{"formula": "cubic BaSnO₃", "sg": "Pm3̄m, cubic", "xc": "derived from AMSET without the carriers' screening of phonons (r2SCAN's bands fitted to HSE06's, with spin-orbit coupling), and from the phonons' Boltzmann equation (r2SCAN)", "maximum p-type thermoelectric figure of merit at 900 K (κL scaled from 300 K)": 0.21}